Relaxed structures from a DFT study of these cases:
- MoO2Cl2 adsorbed on a full inhibitor layer of octylphosphonic acid (bound by OctPO3H2 + NH2* → PC8H18O3* + NH3; 4.3 per nm²) on amorphous Si3N4 with 4.3 NH2 and 4.3 NH per nm²
- the reaction N-H* + MoO2Cl2 → N-MoO2Cl* + HCl at a full inhibitor layer of octylphosphonic acid (bound by OctPO3H2 + NH2* → PC8H18O3* + NH3; 4.3 per nm²) on amorphous Si3N4 with 4.3 NH2 and 4.3 NH per nm²
- MoO2Cl2 adsorbed on a full inhibitor layer of octylphosphonic acid (bound by OctPO3H2 + NH2* → PC8H18O3* + NH3; 4.3 per nm²), less one molecule per cell, on amorphous Si3N4 with 4.3 NH2 and 4.3 NH per nm²
- the reaction [C8H17O3P]H* + MoO2Cl2 → [C8H17O3P]MoO2Cl* + HCl at a full inhibitor layer of octylphosphonic acid (bound by OctPO3H2 + NH2* → PC8H18O3* + NH3; 4.3 per nm²), less one molecule per cell, on amorphous Si3N4 with 4.3 NH2 and 4.3 NH per nm²
- the reaction N-H* + MoO2Cl2 → N-MoO2Cl* + HCl at a full inhibitor layer of octylphosphonic acid (bound by OctPO3H2 + NH2* → PC8H18O3* + NH3; 4.3 per nm²), less one molecule per cell, on amorphous Si3N4 with 4.3 NH2 and 4.3 NH per nm²

They can include metastable forms and reference structures, such as a clean host or a free molecule. Learned potentials proposed many of the starting structures, and made any amorphous part.

A slab (C32H92N42O12P4Si31), relaxed in r2SCAN+rVV10 with the first 39 atoms held:
213
Lattice="10.7284 0 0 0.5929 10.8538 0 0 0 32.5" pbc="T T F"
H 2.188 4.547 6
H 5.754 2.33 6.18
H 10.494 4.261 6.169
H 3.997 7.335 6.398
H 6.981 8.052 6.418
H 3.483 2.948 6.589
H 6.258 10.457 6.727
H 5.228 4.859 6.786
Si 1.007 4.577 6.898
H 1.956 8.568 7.009
H 10.335 1.802 7.179
N 3.734 6.919 7.282
Si 5.192 1.868 7.478
N 3.711 2.662 7.536
N 8.811 6.255 7.483
H 2.967 10.382 7.474
N 5.474 0.144 7.553
H 8.732 0.884 7.606
H 11.187 8.916 7.608
N 0.959 6.191 7.706
Si 7.428 7.49 7.714
N 8.138 0.096 7.828
Si 4.791 5.75 7.882
Si 2.231 7.385 7.867
N 10.335 8.554 8.019
N 1.193 3.546 8.275
Si 10.277 6.88 8.401
N 3.258 10.443 8.433
Si 10.619 2.415 8.501
N 6.178 6.616 8.522
Si 6.697 0.455 8.707
N 6.376 2.136 8.839
Si 2.889 3.427 8.774
Si 9.291 9.658 8.783
Si 8.696 4.95 8.914
N 7.897 8.588 8.904
N 9.094 3.269 8.985
N 3.942 4.813 9.137
N 2.371 7.853 9.543
Si 2.263 0.795 9.622
N 0.542 1.146 9.562
Si 3.486 9.256 9.625
N 9.801 5.961 9.797
Si 7.49 3.033 9.853
N 7.271 4.743 9.879
N 3.082 2.263 10.002
N 4.977 8.639 10.022
Si 6.634 8.919 10.026
Si 6.417 6.193 10.209
N 7.095 10.529 10.33
N 9.633 10.542 10.312
Si 3.932 5.077 10.833
N 3.396 10.538 10.818
Si 10.499 0.315 10.893
Si 1.977 7.039 11.083
N 7.028 7.589 11.072
N 5.003 6.286 11.22
N 2.294 5.325 11.262
N 7.757 2.499 11.485
Si 10.028 5.748 11.466
Si 8.402 10.358 11.505
Si 3.663 2.454 11.632
Si 4.72 7.93 11.634
N 0.933 9.71 11.601
N 4.646 3.803 11.675
N 0.394 7.065 11.742
N 10.517 4.142 11.906
N 3.029 7.975 12.125
N 4.751 1.252 12.16
N 10.481 1.371 12.281
Si 10.602 8.578 12.321
N 8.946 8.867 12.335
Si 4.396 10.709 12.258
Si 9.416 2.78 12.385
Si 1.453 4.259 12.388
N 8.715 6.036 12.511
Si 7.909 7.509 12.496
Si 6.452 1.764 12.553
N 2.213 2.71 12.573
H 4.854 4.127 12.624
N 5.261 9.269 12.613
Si 2.19 9.381 12.712
N 7.377 0.38 12.881
Si 1.287 1.398 13.211
N 2.924 10.819 13.291
H 8.728 5.587 13.427
H 5.584 9.157 13.566
H 7.843 10.762 13.771
O 6.174 2.619 13.935
O 1.535 5.019 13.873
O 6.996 7.564 13.857
N 0.882 8.713 13.854
N 9.094 2.995 14.033
O 4.036 5.337 14.279
H 1.075 7.827 14.313
H 8.615 3.81 14.403
H 8.778 2.168 14.524
H 0.657 9.419 14.615
O 0.901 1.704 14.764
P 2.707 5.119 14.948
H 5.067 6.102 15.122
O 4.046 1.995 15.218
P 5.58 1.914 15.284
O 8.019 5.714 15.287
P 7.135 6.905 15.316
O 6.107 0.528 15.404
H 3.32 3.064 15.542
H 2.611 7.402 15.469
O 5.654 6.671 15.74
O 2.656 3.875 15.848
O 0.587 10.455 15.903
H 3.025 0.991 16
C 2.249 6.507 15.989
H 8.741 8.458 15.996
H 7.133 9.16 16.019
P 0.829 0.821 16.078
H 1.159 6.567 16.068
H 6.067 4.066 16.155
C 7.705 8.271 16.308
O 2.304 0.481 16.478
C 6.145 3.052 16.556
H 7.212 2.868 16.726
H 9.889 2.219 16.953
H 0.769 2.923 17.04
C 0.194 2.013 17.245
H 3.892 6.041 17.331
H 3.578 8.501 17.305
C 2.888 6.472 17.385
H 4.291 3.126 17.64
C 7.642 8.078 17.821
C 5.347 2.935 17.855
H 2.3 5.811 18.031
C 2.982 7.872 17.978
H 1.985 8.332 18.009
H 8.14 7.146 18.113
H 6.594 7.987 18.129
H 7.859 10.19 18.137
H 5.403 1.912 18.246
H 9.357 9.293 18.258
H 9.384 3.749 18.515
H 5.967 4.907 18.464
C 8.294 9.262 18.528
C 0.319 1.63 18.72
H 1.265 1.104 18.877
C 5.814 3.92 18.922
H 10.249 0.934 18.994
H 1.116 3.523 19.343
H 6.79 3.609 19.309
H 4.579 7.398 19.339
H 4.467 9.863 19.256
C 3.602 7.897 19.368
C 0.284 2.863 19.626
C 9.703 3.645 19.558
H 3.886 4.491 19.643
H 10.48 5.643 19.569
H 2.814 9.838 19.832
C 3.773 9.313 19.906
C 8.152 9.23 20.042
H 8.921 3.063 20.063
C 4.801 4.051 20.055
H 8.804 5.53 20.079
H 2.984 7.311 20.059
C 9.784 5.042 20.168
H 8.02 0.462 20.284
H 7.091 9.301 20.313
H 4.522 3.051 20.412
H 8.504 8.265 20.427
H 9.993 10.248 20.453
H 11.077 7.581 20.622
H 0.475 2.552 20.658
C 8.931 10.355 20.71
H 2.557 1.094 20.836
H 5.776 5.796 20.868
H 4.886 0.28 21.189
C 5.286 4.885 21.238
C 4.276 9.354 21.346
H 5.136 8.679 21.446
H 7.11 3.779 21.619
C 10.209 5.061 21.632
H 0.488 4.641 21.736
C 0.503 7.4 21.688
C 2.927 0.891 21.842
H 4.424 5.225 21.823
H 1.507 6.985 21.812
C 4.673 10.748 21.828
H 3.498 8.952 22.007
H 9.188 6.887 22.138
C 6.233 4.139 22.173
H 9.542 4.396 22.193
H 0.482 8.371 22.188
C 8.795 10.411 22.224
H 3.232 1.846 22.276
C 10.186 6.452 22.264
H 2.089 0.509 22.433
H 8.749 1.625 22.42
H 7.743 10.563 22.496
H 10.097 0.513 22.554
H 5.725 3.243 22.552
H 9.083 9.444 22.654
C 9.05 0.66 22.847
H 5.094 10.67 22.835
H 7.294 5.829 22.967
C 6.697 4.993 23.347
H 10.342 6.359 23.343
H 5.821 5.442 23.829
H 8.368 3.729 23.93
C 8.943 0.711 24.364
C 7.495 4.208 24.38
H 7.909 0.872 24.676
H 9.546 1.518 24.785
H 6.884 3.417 24.822
H 9.873 10.626 24.811
H 7.848 4.848 25.191

A slab (C32Cl2H92MoN42O14P4Si31), relaxed in r2SCAN+rVV10 with the first 39 atoms held:
218
Lattice="10.7284 0 0 0.5929 10.8538 0 0 0 35" pbc="T T F"
H 2.188 4.547 6
H 5.754 2.33 6.18
H 10.494 4.261 6.169
H 3.997 7.335 6.398
H 6.981 8.052 6.418
H 3.483 2.948 6.589
H 6.258 10.457 6.727
H 5.228 4.859 6.786
Si 1.007 4.577 6.898
H 1.956 8.568 7.009
H 10.335 1.802 7.178
N 3.734 6.919 7.282
Si 5.192 1.868 7.478
N 3.711 2.662 7.536
N 8.811 6.255 7.483
H 2.967 10.382 7.474
N 5.474 0.144 7.553
H 8.732 0.884 7.606
H 11.187 8.916 7.608
N 0.959 6.191 7.706
Si 7.428 7.49 7.714
N 8.138 0.096 7.828
Si 4.791 5.75 7.882
Si 2.231 7.385 7.867
N 10.335 8.554 8.019
N 1.193 3.546 8.275
Si 10.277 6.88 8.401
N 3.258 10.443 8.433
Si 10.619 2.415 8.501
N 6.178 6.616 8.522
Si 6.697 0.455 8.707
N 6.376 2.136 8.839
Si 2.889 3.427 8.774
Si 9.291 9.658 8.783
Si 8.696 4.95 8.914
N 7.897 8.588 8.904
N 9.094 3.269 8.985
N 3.942 4.813 9.137
N 2.371 7.853 9.543
Si 2.256 0.793 9.622
N 0.535 1.155 9.576
Si 3.484 9.252 9.621
N 9.809 5.951 9.79
Si 7.491 3.037 9.864
N 7.27 4.745 9.875
N 3.072 2.262 10.005
N 4.977 8.649 10.022
Si 6.632 8.919 10.026
Si 6.418 6.198 10.213
N 7.094 10.529 10.329
N 9.629 10.561 10.316
Si 3.936 5.069 10.833
N 3.384 10.53 10.813
Si 10.492 0.334 10.913
Si 1.978 7.026 11.073
N 7.006 7.604 11.092
N 2.289 5.315 11.238
N 4.997 6.286 11.197
N 7.759 2.522 11.518
Si 10.011 5.753 11.461
Si 8.4 10.352 11.501
Si 3.661 2.459 11.631
Si 4.726 7.923 11.632
N 0.916 9.717 11.601
N 4.658 3.796 11.675
N 0.389 7.061 11.723
N 10.516 4.159 11.945
N 4.752 1.244 12.136
N 3.024 7.969 12.108
Si 4.397 10.701 12.238
N 10.486 1.388 12.323
Si 10.593 8.567 12.297
N 8.943 8.864 12.333
Si 9.42 2.819 12.426
Si 1.464 4.283 12.4
Si 6.439 1.762 12.547
N 8.663 6.026 12.459
Si 7.886 7.514 12.53
N 2.214 2.722 12.592
H 4.797 4.17 12.627
N 5.24 9.261 12.631
Si 2.196 9.377 12.675
N 7.381 0.386 12.877
Si 1.303 1.404 13.23
N 2.91 10.82 13.259
H 8.715 5.549 13.357
H 5.365 9.11 13.635
H 7.81 10.736 13.74
N 0.895 8.66 13.828
O 1.563 5.061 13.864
O 4.093 5.375 13.947
O 7.039 7.564 13.909
O 6.16 2.541 13.982
N 9.037 3.021 14.081
H 1.093 7.761 14.263
H 8.661 2.132 14.42
H 0.643 9.319 14.576
P 2.882 5.201 14.784
O 0.989 1.649 14.857
O 3.949 1.78 14.99
O 9.319 5.616 15.108
P 5.465 1.828 15.25
H 3.304 3.118 15.344
H 2.759 7.478 15.332
H 8.483 9.66 15.348
O 6.026 0.45 15.434
P 6.961 7.845 15.488
H 9.304 8.086 15.451
H 3.299 0.75 15.571
O 5.81 8.922 15.567
H 6.103 9.901 15.569
O 2.911 3.967 15.727
Mo 9.416 4.049 15.771
C 2.538 6.564 15.895
C 8.502 8.7 15.874
O 2.599 0.064 16.056
P 1.237 0.747 16.118
O 0.745 10.458 16.054
H 9.992 0.068 16.219
O 0.306 3.916 16.179
H 5.592 3.983 16.201
H 1.479 6.559 16.177
O 6.671 6.629 16.252
Cl 8.786 1.511 16.626
C 5.756 2.968 16.582
H 6.805 2.881 16.846
H 4.469 6.269 16.807
H 3.749 8.651 17.031
C 3.458 6.54 17.125
H 9.945 7.138 17.409
C 8.754 8.922 17.371
H 9.496 9.717 17.481
H 3.855 2.863 17.587
C 1.13 1.577 17.687
H 0.307 2.279 17.746
H 2.064 2.139 17.777
C 4.907 2.711 17.831
H 3.115 5.766 17.819
C 3.531 7.906 17.801
Cl 8.52 4.416 17.852
H 7.849 9.306 17.852
C 9.254 7.67 18.076
H 5.558 9.772 18.129
H 5.022 1.673 18.162
H 8.42 6.983 18.233
H 2.553 8.169 18.226
H 2.149 10.428 18.433
H 5.282 4.694 18.546
H 5.462 7.355 18.567
C 1.029 0.477 18.76
H 10.705 0.197 18.87
C 5.294 3.674 18.949
C 4.622 7.992 18.871
C 5.148 9.408 19.08
H 6.329 3.481 19.243
H 10.823 8.61 19.212
H 6.733 0.271 19.298
H 0.374 6.107 19.34
H 4.324 10.087 19.327
C 9.973 7.938 19.39
H 4.257 7.593 19.825
H 3.341 3.542 19.853
H 2.661 1.177 19.958
H 6.984 8.739 19.981
C 1.614 0.885 20.103
C 10.47 6.657 20.05
H 9.307 8.469 20.081
C 4.389 3.595 20.173
C 6.213 9.498 20.166
C 6.268 0.02 20.259
H 9.614 6.002 20.253
H 5.482 0.768 20.415
H 1.099 1.768 20.498
H 6.504 5.469 20.527
H 2.495 9.673 20.591
H 4.587 2.662 20.714
H 4.054 5.656 20.685
C 4.549 4.782 21.125
H 1.402 7.502 21.132
H 5.769 9.241 21.137
C 2.139 10.583 21.093
H 8.717 10.285 21.217
H 1.564 5.018 21.338
C 0.514 6.892 21.34
C 7.301 0.132 21.373
H 7.726 1.137 21.424
C 5.991 5.157 21.446
H 1.095 10.383 21.362
H 7.935 7.155 21.734
H 6.535 4.278 21.815
C 0.938 5.599 22.025
H 10.626 7.482 22.032
H 3.399 0.203 22.056
H 4.014 4.571 22.057
H 5.466 7.121 22.128
H 10.777 4.988 22.216
H 7.45 10.757 22.345
C 2.971 10.789 22.352
C 6.091 6.285 22.466
H 3.432 8.716 22.644
C 7.52 6.771 22.67
H 1.989 0.786 22.926
H 8.169 5.957 23.006
H 2.6 6.416 23.155
C 2.993 9.539 23.225
C 1.689 5.838 23.328
H 5.666 5.955 23.42
H 7.578 7.571 23.411
H 1.961 9.238 23.44
H 5.706 9.207 23.711
H 1.976 4.9 23.807
H 4.817 0.085 23.856
H 1.072 6.398 24.036
C 5.245 9.974 24.339
C 3.761 9.687 24.534
H 3.645 8.767 25.115
H 3.306 10.485 25.132
H 5.777 9.989 25.291

A slab (C32ClH91MoN42O14P4Si31), relaxed in r2SCAN+rVV10 with the first 39 atoms held:
216
Lattice="10.7284 0 0 0.5929 10.8538 0 0 0 35" pbc="T T F"
H 2.188 4.547 6
H 5.754 2.33 6.18
H 10.494 4.261 6.169
H 3.997 7.335 6.398
H 6.981 8.052 6.418
H 3.483 2.948 6.589
H 6.258 10.457 6.727
H 5.228 4.859 6.786
Si 1.007 4.577 6.898
H 1.956 8.568 7.009
H 10.335 1.802 7.178
N 3.734 6.919 7.282
Si 5.192 1.868 7.478
N 3.711 2.662 7.536
N 8.811 6.255 7.483
H 2.967 10.382 7.474
N 5.474 0.144 7.553
H 8.732 0.884 7.606
H 11.187 8.916 7.608
N 0.959 6.191 7.706
Si 7.428 7.49 7.714
N 8.138 0.096 7.828
Si 4.791 5.75 7.882
Si 2.231 7.385 7.867
N 10.335 8.554 8.019
N 1.193 3.546 8.275
Si 10.277 6.88 8.401
N 3.258 10.443 8.433
Si 10.619 2.415 8.501
N 6.178 6.616 8.522
Si 6.697 0.455 8.707
N 6.376 2.136 8.839
Si 2.889 3.427 8.774
Si 9.291 9.658 8.783
Si 8.696 4.95 8.914
N 7.897 8.588 8.904
N 9.094 3.269 8.985
N 3.942 4.813 9.137
N 2.371 7.853 9.543
Si 2.253 0.795 9.625
N 0.533 1.163 9.59
Si 3.472 9.259 9.631
N 9.824 5.936 9.782
Si 7.488 3.039 9.867
N 7.27 4.746 9.876
N 3.075 2.263 10.005
N 4.966 8.654 10.019
Si 6.618 8.928 10.013
Si 6.415 6.2 10.21
N 7.094 10.532 10.324
N 9.632 10.561 10.31
Si 3.937 5.062 10.83
N 3.379 10.541 10.821
Si 10.483 0.343 10.927
Si 1.98 7.024 11.071
N 6.981 7.618 11.087
N 2.291 5.309 11.23
N 4.998 6.28 11.194
N 7.742 2.533 11.539
Si 10.029 5.75 11.454
Si 8.407 10.329 11.487
Si 3.651 2.45 11.636
Si 4.729 7.92 11.626
N 0.916 9.736 11.63
N 4.647 3.788 11.685
N 0.39 7.061 11.716
N 10.532 4.162 11.972
N 3.026 7.967 12.105
N 4.737 1.234 12.151
N 10.446 1.408 12.339
Si 10.607 8.565 12.32
N 8.954 8.844 12.307
Si 4.373 10.692 12.26
Si 9.401 2.834 12.433
Si 1.489 4.276 12.402
N 8.649 6.02 12.405
Si 6.421 1.715 12.539
Si 7.893 7.513 12.498
N 2.203 2.698 12.594
H 4.782 4.175 12.635
N 5.235 9.258 12.634
Si 2.181 9.354 12.719
N 7.381 0.356 12.858
H 8.492 5.357 13.152
Si 1.278 1.389 13.253
N 2.904 10.802 13.3
H 5.378 9.094 13.628
H 7.817 10.699 13.719
N 0.893 8.633 13.831
O 1.661 5.068 13.853
O 4.191 5.394 13.938
O 7.049 7.586 13.877
O 6.192 2.452 14.02
N 8.918 3.321 14.05
H 7.974 2.988 14.295
H 1.068 7.724 14.252
H 0.689 9.328 14.625
O 0.865 1.639 14.827
P 2.977 5.233 14.775
O 3.922 1.816 15.017
O 9.765 6.039 15.039
P 5.418 1.692 15.249
O 5.913 0.277 15.331
H 2.843 7.529 15.278
H 3.363 3.148 15.386
H 9.38 8.237 15.382
H 8.383 9.69 15.378
P 7.068 7.729 15.469
Mo 9.544 4.443 15.564
O 5.828 8.672 15.728
H 6.035 9.656 15.651
H 3.03 0.868 15.845
O 3.011 4.03 15.756
O 0.639 10.284 15.805
C 2.631 6.622 15.855
C 8.522 8.716 15.853
O 0.363 3.972 15.957
P 0.871 0.641 16.072
O 6.95 6.411 16.113
H 1.572 6.624 16.138
H 5.891 3.731 16.341
O 2.364 0.329 16.391
C 5.872 2.681 16.66
H 4.568 6.391 16.766
H 6.89 2.401 16.937
C 3.546 6.619 17.087
H 3.729 8.752 17.062
H 9.9 1.777 17.212
C 8.799 8.908 17.349
H 10.179 7.269 17.356
H 9.51 9.733 17.435
C 0.194 1.502 17.48
H 3.905 2.702 17.56
Cl 8.566 4.257 17.594
H 0.745 2.427 17.659
H 3.24 5.815 17.765
C 3.561 7.967 17.804
C 4.938 2.524 17.866
H 7.885 9.218 17.867
H 8.611 6.884 18.038
C 9.38 7.659 18.001
H 5.599 9.829 18.133
H 4.984 1.5 18.25
H 2.578 8.173 18.249
H 0.847 10.39 18.4
H 5.3 4.531 18.511
H 5.5 7.408 18.551
C 0.203 0.582 18.718
C 4.664 8.047 18.864
C 5.309 3.526 18.953
C 5.203 9.455 19.086
H 9.976 0.683 19.243
H 2.291 0.909 19.151
H 6.828 0.255 19.253
H 6.342 3.349 19.274
H 0.463 6.118 19.314
H 10.759 8.628 19.34
C 9.957 7.882 19.39
H 4.387 10.135 19.356
C 1.34 0.857 19.695
H 3.344 3.421 19.827
H 4.308 7.637 19.818
H 7.034 8.727 19.944
C 10.501 6.605 20.017
H 9.191 8.306 20.049
C 6.294 9.511 20.15
C 6.404 0.007 20.235
H 1.194 1.839 20.162
C 4.385 3.496 20.166
H 9.677 5.895 20.17
H 2.259 9.675 20.28
H 5.659 0.783 20.441
H 6.506 5.374 20.505
H 4.058 5.584 20.564
H 4.576 2.588 20.751
C 2 10.627 20.762
C 4.526 4.726 21.064
H 5.865 9.265 21.128
H 8.89 10.202 21.07
H 1.359 7.496 21.159
H 1 10.479 21.191
C 7.5 0.061 21.292
H 7.951 1.055 21.349
C 0.488 6.852 21.337
H 1.579 5.001 21.356
C 5.962 5.099 21.417
H 3.382 0.252 21.47
H 7.925 7.077 21.703
H 6.484 4.226 21.833
C 2.392 0.043 21.891
H 3.957 4.567 21.987
C 0.942 5.578 22.036
H 5.446 7.093 22.019
H 10.557 7.417 22.009
H 10.796 4.95 22.243
H 7.698 10.67 22.281
H 2.09 0.952 22.429
C 6.046 6.259 22.403
H 3.507 8.862 22.355
C 7.476 6.729 22.637
C 3.061 9.726 22.867
H 8.1 5.918 23.02
H 2.588 6.459 23.137
H 2.041 9.424 23.131
H 4.864 0.327 23.272
C 1.693 5.862 23.33
H 5.585 5.965 23.353
H 7.523 7.552 23.354
H 5.806 9.459 23.431
H 2.008 4.942 23.828
C 5.316 10.308 23.914
H 1.067 6.423 24.029
C 3.84 10.014 24.148
H 2.78 0.006 24.665
H 3.747 9.156 24.821
H 5.838 10.503 24.853

A slab (C32Cl2H92MoN42O14P4Si31), relaxed in r2SCAN+rVV10 with the first 39 atoms held:
218
Lattice="10.7284 0 0 0.5929 10.8538 0 0 0 35" pbc="T T F"
H 2.188 4.547 6
H 5.754 2.33 6.18
H 10.494 4.261 6.169
H 3.997 7.335 6.398
H 6.981 8.052 6.418
H 3.483 2.948 6.589
H 6.258 10.457 6.727
H 5.228 4.859 6.786
Si 1.007 4.577 6.898
H 1.956 8.568 7.009
H 10.335 1.802 7.178
N 3.734 6.919 7.282
Si 5.192 1.868 7.478
N 3.711 2.662 7.536
N 8.811 6.255 7.483
H 2.967 10.382 7.474
N 5.474 0.144 7.553
H 8.732 0.884 7.606
H 11.187 8.916 7.608
N 0.959 6.191 7.706
Si 7.428 7.49 7.714
N 8.138 0.096 7.828
Si 4.791 5.75 7.882
Si 2.231 7.385 7.867
N 10.335 8.554 8.019
N 1.193 3.546 8.275
Si 10.277 6.88 8.401
N 3.258 10.443 8.433
Si 10.619 2.415 8.501
N 6.178 6.616 8.522
Si 6.697 0.455 8.707
N 6.376 2.136 8.839
Si 2.889 3.427 8.774
Si 9.291 9.658 8.783
Si 8.696 4.95 8.914
N 7.897 8.588 8.904
N 9.094 3.269 8.985
N 3.942 4.813 9.137
N 2.371 7.853 9.543
Si 2.252 0.794 9.626
N 0.531 1.158 9.594
Si 3.474 9.259 9.628
N 9.825 5.941 9.778
Si 7.491 3.034 9.863
N 7.269 4.744 9.875
N 3.073 2.266 10.004
N 4.967 8.643 10.009
Si 6.62 8.931 10.012
Si 6.419 6.198 10.209
N 7.097 10.532 10.328
N 9.635 10.541 10.319
Si 3.935 5.067 10.83
N 3.392 10.541 10.811
Si 10.483 0.333 10.938
Si 1.978 7.03 11.078
N 6.984 7.619 11.081
N 2.294 5.312 11.237
N 5.006 6.274 11.218
Si 10.037 5.743 11.445
N 7.738 2.513 11.521
Si 8.406 10.321 11.502
Si 3.65 2.44 11.635
Si 4.733 7.925 11.62
N 4.629 3.792 11.69
N 0.391 7.057 11.728
N 0.919 9.728 11.655
N 10.537 4.14 11.907
N 4.743 1.234 12.143
N 3.034 7.965 12.111
N 10.439 1.403 12.344
N 8.956 8.834 12.329
Si 4.375 10.693 12.254
Si 9.396 2.838 12.429
Si 1.473 4.242 12.364
N 8.654 6.003 12.39
Si 10.613 8.556 12.353
Si 6.427 1.713 12.534
Si 7.909 7.495 12.48
N 2.2 2.676 12.588
H 4.829 4.132 12.635
N 5.249 9.263 12.616
Si 2.182 9.343 12.75
N 7.355 0.337 12.87
H 8.454 5.305 13.098
Si 1.271 1.37 13.258
N 2.914 10.798 13.282
H 5.537 9.14 13.579
O 1.607 5 13.838
H 7.942 10.763 13.788
O 7.039 7.571 13.863
N 0.901 8.634 13.865
O 6.189 2.534 13.962
N 8.889 3.42 13.982
H 7.895 3.242 14.158
O 4.074 5.353 14.23
H 1.054 7.724 14.296
H 0.669 9.332 14.669
O 0.883 1.573 14.836
P 2.764 5.047 14.918
O 4.036 1.703 15.038
O 10.005 6.159 14.988
H 4.835 6.276 15.007
O 7.403 5.469 15.219
P 5.527 1.851 15.293
P 6.894 6.886 15.29
H 3.309 2.91 15.35
Mo 9.459 4.626 15.494
O 6.236 0.541 15.55
O 5.383 6.959 15.59
O 2.796 3.733 15.715
H 2.679 7.269 15.664
H 3.07 0.602 15.78
O 11.27 10.271 15.836
O 10.898 3.884 15.927
P 0.898 0.542 16.064
C 2.318 6.324 16.088
H 7.441 9.002 16.099
O 2.375 0.027 16.206
H 5.573 4.036 16.214
H 1.231 6.385 16.167
H 8.796 7.894 16.152
C 7.733 7.99 16.396
C 5.806 3.037 16.589
H 7.026 0.529 16.754
H 6.873 3.021 16.822
H 10.251 1.865 17.442
H 3.976 5.725 17.358
C 0.546 1.494 17.517
H 1.215 2.36 17.492
C 2.961 6.119 17.468
H 3.953 2.984 17.701
Cl 8.754 4.598 17.703
H 3.577 8.164 17.653
Cl 7.754 0.587 17.946
C 5 2.706 17.854
C 7.502 7.781 17.905
H 5.02 1.628 18.048
H 2.392 5.362 18.017
H 7.136 6.772 18.117
H 6.726 8.477 18.237
C 3.033 7.424 18.253
H 9.224 8.979 18.302
H 9.517 7.252 18.43
H 2.024 7.831 18.4
H 1.707 0.144 18.744
C 8.795 8.042 18.67
C 0.754 0.679 18.799
H 5.688 4.492 18.853
H 11.288 10.778 18.881
C 5.562 3.424 19.074
H 6.565 3.032 19.268
H 9.602 2.441 19.406
H 4.7 6.76 19.43
C 3.733 7.254 19.594
H 4.553 9.24 19.671
H 1.519 2.369 19.868
C 0.762 1.588 20.027
H 3.792 3.896 20.199
H 3.153 6.579 20.236
C 8.628 8.142 20.179
C 10.143 2.245 20.335
C 4.681 3.264 20.309
C 3.974 8.57 20.323
H 4.314 2.229 20.364
H 7.778 8.797 20.407
H 10.045 9.72 20.434
H 10.822 4.267 20.459
H 10.755 8.12 20.532
H 3.013 9.07 20.498
H 8.388 7.158 20.604
C 9.88 8.712 20.835
H 1.1 1.014 20.894
H 9.519 1.541 20.901
C 10.28 3.559 21.099
H 7.098 2.289 21.249
H 9.285 3.995 21.26
H 5.949 4.543 21.502
H 5.586 7.73 21.457
C 5.407 3.594 21.613
H 0.919 6.074 21.561
C 4.723 8.381 21.638
H 5.888 10.184 21.57
H 2.934 0.119 21.795
C 6.368 2.489 22.043
H 5.795 1.562 22.161
H 1.264 3.005 22.289
H 2.303 5.311 22.348
H 4.079 7.844 22.348
C 5.212 9.681 22.272
C 0.262 3.424 22.442
H 4.675 3.751 22.414
C 9.826 8.788 22.352
C 1.315 5.748 22.526
H 11.096 10.51 22.547
H 1.225 8.985 22.583
H 8.918 9.322 22.66
C 4.088 10.631 22.668
H 9.746 7.777 22.772
C 11.046 9.487 22.941
H 8.574 1.194 23.087
H 10.446 2.699 23.058
H 1.452 6.641 23.139
H 3.881 0.665 23.175
H 7.797 3.618 23.195
C 0.395 4.74 23.206
H 5.814 9.442 23.155
C 7.11 2.777 23.342
H 10.129 5.183 23.341
H 3.382 10.142 23.344
C 7.876 1.56 23.845
H 7.191 0.74 24.077
H 6.393 3.099 24.106
H 0.775 4.532 24.211
C 11.038 9.522 24.462
H 8.45 1.782 24.747
H 10.146 10.032 24.833
H 11.035 8.51 24.876
H 1.182 10.044 24.86
